crystal, case, functional, remark, N 1s core-electron binding energy (CEBE) relative to vacuum after calibration to a single measured line [eV], N 1s relative binding energy (substrate line set to zero) [eV]
(0001) face of beta-Si3N4 bearing 6.0 NH2 and 6.0 NH species per square nanometre, surface N atom (bonded to H and 2 Si; donating an H bond to N; 1.5 Å below the surface's top heavy atom; one of 9 alike), HSE06 ΔSCF on r2SCAN+rVV10 geometries, "its lab check passed, but had no case like this", 400.96, 0.52